## Fe6Co2Rh3Ga (space group P2/m)
r2SCAN results
ρ: 9.13 g/cc
decomposition energy (negative if stable): 70 meV atom⁻¹
cohesive energy: 4.96 eV atom⁻¹
density of states at the Fermi energy: 0.22 per eV per atom